First-principles data

| formula | system | functional | remark | min. d(Si–Ni), adsorbate Si to surface Ni [Å] |
|---|---|---|---|---|
| SiH3(NMe2) adsorbed on bare NiSi(010), in the setting Pnma, whose b is the shortest axis | molecular adsorbate, areal density 0.89 nm⁻² | vdW-DF2 | the thin slab distorts; the surface is metastable, as it has a lower form | 2.26 |